Computed values

Calculations on the TaAsP (100) surface [C2/m] (slab thickness = 15.9 Å) with PBE (remark: doubtful: it includes the strain energy of another functional's geometry) yield an E_surf of 1.5 J/m2.

Experimentally, GaSe (phase not stated) has an electron affinity of 3.35 eV. With PBE+D3, we obtain for an ultrathin sheet of delta-GaSe [P6₃mc] (2 ML) an electron affinity of 3.8 eV.